Simulation summary

At the r2SCAN meta-GGA level, step-free, uncovered RhAl(110) surface (CsCl prototype) (lateral cell area of 100 Å²) shows a relative change of the spacing between the first and second atomic layers on relaxation of -0.1 %. At the r2SCAN meta-GGA level, step-free, uncovered ScAl(110) surface (CsCl prototype) (1×1 surface unit cell) (remark: the bare face reconstructs in a wider cell) shows a relative change of the spacing between the first and second atomic layers on relaxation of 0.4 %. At the r2SCAN meta-GGA level, Si-terminated fluorite CoSi2(111) with a flat, clean surface (slab cut with (Co) as the second layer, 0.77 Å beneath the top one, surface area per cell 147 Å²) shows a relative change of the spacing between the first and second atomic layers on relaxation of -15.1 %. At the r2SCAN meta-GGA level, Al-terminated P6322 Al₅W(0001) with a flat, clean surface (1×1 surface unit cell) shows a relative change of the spacing between the first and second atomic layers on relaxation of 4.1 %. According to r2SCAN meta-GGA, Si-terminated C54 TiSi2(010) with a flat, clean surface (cut with its top layer 0.72 Å above the next (Ti) layer, 163 Å² surface cell, with a the shortest axis and c the longest) (remark: the bare face reconstructs in this cell) has a relative change of the spacing between the first and second atomic layers on relaxation of -13.3 %. According to r2SCAN meta-GGA, Si-terminated MnP-type PtSi(001) with a flat, clean surface (cut with its top layer 0.66 Å above the next (Pt) layer, primitive surface cell) has a relative change of the spacing between the first and second atomic layers on relaxation of 32.4 %. At the r2SCAN meta-GGA level, step-free, uncovered OsAl(110) surface (CsCl prototype) (lateral cell area of 102 Å²) (remark: the bare face reconstructs in this cell) shows a relative change of the spacing between the first and second atomic layers on relaxation of 0.8 %. At the r2SCAN meta-GGA level, Al-terminated fluorite AuAl2(111) with a flat, clean surface (cleaved so that the top layer lies 0.87 Å above the next layer, (Au), 1×1 cell) shows a relative change of the spacing between the first and second atomic layers on relaxation of -22.6 %. At the r2SCAN meta-GGA level, D022 Al3Ta(112) with a flat, clean surface (primitive surface cell) shows a relative change of the spacing between the first and second atomic layers on relaxation of 1.6 %. According to r2SCAN meta-GGA, Al-terminated L12 Al3Zr(100) with a flat, clean surface (1×1 surface unit cell) has a relative change of the spacing between the first and second atomic layers on relaxation of 2.7 %. According to r2SCAN meta-GGA, D513 Ni2Al3(11-20) with a flat, clean surface (primitive surface cell) has a relative change of the spacing between the first and second atomic layers on relaxation of -1.4 %.